Computed values

Within DFT-r2SCAN, Sr₂ZrSe₄ (P2/c) is found to have an energy of formation of -2.0 eV per atom.

Within DFT-HSE06, Cu₃VO₆ (P1̄) is found to have an energy of formation of -1.2 eV per atom.

CoFeSe₃ (Pca2₁) was studied in r2SCAN+rVV10, where its energy of formation equals -0.3 eV per atom.

Ga₃SbAs₂ (C2) was studied in r2SCAN+rVV10, where its energy of formation equals -0.3 eV per atom.

RuNF₂ (P2/m) was studied in r2SCAN+rVV10, where its energy of formation equals -1.3 eV per atom.

Cu₃As (Cmcm) (nonmagnetic calculation) was studied in r2SCAN+rVV10, where its energy of formation equals 0.0 eV per atom. Experiment gives Cu3As (phase not stated) a formation enthalpy of -11.7 kJ/mol (298 K).

Within DFT-r2SCAN, Y₃Rh₂Ge (Cmcm) is found to have an energy of formation of -0.9 eV per atom.

Hf₂ON₂ (C2/c) was studied in DFT-HSE06, where its energy of formation equals -2.2 eV per atom.

Sc2MgFeRh2 (P-3m1) was studied in DFT-PBEsol, where its energy of formation equals -0.5 eV per atom.

SbSI (P3m1) was studied in optB86b-vdW, where its energy of formation equals -0.3 eV per atom. When SbSI (phase not stated) is measured, the formation enthalpy is -25.4 kcal/mol (vapour pressure measurement).

Within DFT-r2SCAN, VNiSi₂ (Pnnm) is found to have an energy of formation of -0.5 eV per atom.

Ta2MoN (Amm2) was studied in DFT-r2SCAN, where its energy of formation equals -0.6 eV per atom.

Within r2SCAN+U, CuMgV2O6 (P21/c) is found to have an energy of formation of -2.3 eV per atom.

Hf3In2Ga (P-1) was studied in DFT-r2SCAN, where its energy of formation equals -0.4 eV per atom.

Within DFT-r2SCAN, MgMnSn (F4̄3m) is found to have an energy of formation of -0.1 eV per atom.

Fe₇Ga₄Al₄ (P4̄3m) was studied in DFT-PBEsol, where its energy of formation equals -0.2 eV per atom.